Simulation summary

| crystal | space group | system | functional | remark | result |
|---|---|---|---|---|---|
| (201)-oriented AlPd surface | P213 | outer planes as cut: Pd/Pd/Al/Al at depths of 0.0/0.2/0.4/0.7 Å | rev-vdW-DF2 | not checked against measurements | γ_surf 1.97 J m-2 |
| polar orthorhombic (Pca21) HfO2 with Ce on 6.25% of the cation sites | - | (111) film at -1% biaxial strain, one quasi-random Hf30Ce2O64 cell | GGA-PBEsol | not checked against measurements | mean strain-clamped static permittivity, electronic plus ionic 23.0; static dielectric constant normal to the film at fixed strain 23.8; direction-averaged optical permittivity 5.32; static dielectric constant along the long a axis at fixed strain 20.4; εb at fixed strain (static) 25.1; low-frequency dielectric constant along [001], the polar axis, at constant strain 23.4 |
| interstitial O in amorphous In-Ga-Zn oxide (In:Ga:Zn = 10:1:1) | - | at a site where it rests at charge 0 as a peroxide ion, with O bonded to Ga at 1.87 Å, In at 2.24 Å, and O bonded to In at 2.21 Å, In at 2.30 Å | HSE | a learned potential made the glass; not checked against measurements, and a related check on crystals missed; the RPA puts such levels lower in energy; one site in one model | Ec − ε(-2/0) 0.30 eV |
| OH-terminated α-cristobalite SiO2(101) bearing 4.9 single Si–OH groups per square nanometer | - | Al atom (in C2H8AlHfO3; bonded to 2 O and 2 C) of the adsorbed product of the step Hf-O-H* + AlMe3 → Hf-O-AlMe2* + CH4 (earlier: HfCl4 binds at O-H and loses Cl as HCl, then H2O replaces the grafted group's Cl with OH, releasing HCl (three times)), coverage 0.61 × 10¹⁴ cm⁻² | HSE06 ΔSCF on r2SCAN+rVV10 geometries | not checked against measurements; the product may have lower forms | Al 2p3/2 core-level shift vs. Al bonded to 3 C in gas-phase Al(CH3)3 -0.53 eV |